DFT results

At the MACE-MPA-0 (machine-learned potential) level, calcite-type vanadium borate in R-3c shows a shear modulus (Hill average) of 73.98 GPa, a Young's modulus (Hill average) of 196.9 GPa, an elastic constant C11 of 345.2 GPa, an elastic constant C12 of 185.9 GPa, an elastic constant C13 of 118.0 GPa and an elastic constant C33 of 254.8 GPa.
At the mBJ level, Y2GeO5 (yttrium oxyorthogermanate) in C2/c shows a computed band gap of 6.42 eV.
According to r²SCAN+rVV10, Hf3Si3N8 in R3 has a hole mass (harmonic mean over directions) of 1.536 m_e.
At the PBE+D3(BJ) level, ordered BiTe0.5Se0.5 in P3m1 (+1.5% (0001) biaxial strain) shows an energy relative to the unstrained cell of 2.820 meV/atom and a mean in-plane stress, positive in tension of 1.014 GPa.
At the DFT-LDA level, InGa2AlO6 in Cm (at 3 GPa) (remark: doubtful) shows a hole mass (harmonic mean over directions) of 4.730 m_e.
At the SevenNet-l3i5+D3(BJ) (machine-learned potential) level, MgNiTi2O6 in R3 (+1% biaxial strain in the (0001) plane) shows a volume of 10.4 Å³/atom.
According to MACE-MPA-0 (machine-learned potential), CsMn2B2 in I4/mmm has a volume of 19.2 Å³/atom.
According to PET-OMat-S (machine-learned potential), CaCl2-type CaBr2 in Pnnm (+1% uniaxial strain along [010], other dimensions held) has an energy relative to the unstrained cell of 0.238 meV/atom and a uniaxial stress, positive in tension of 0.290 GPa.